Simulation summary

C₉H₁₅NO₄ in No. 2 by r2SCAN+rVV10 shifted to the HSE06 gap → index of refraction at 34° to the a-axis for a wavelength of 589 nm 1.54, refractive index at 589 nm for light polarized at 30° to b 1.66, 589 nm refractive index for polarization 39° off the c-axis 1.79
Ag1 H1 O6 V2 in No. 15 by r2SCAN shifted to the HSE06 gap → 589 nm refractive index for polarization 5° off the c-axis 2.07, RI at 589 nm (along b) 2.24, RI at 589 nm (almost normal to the bc plane) 2.30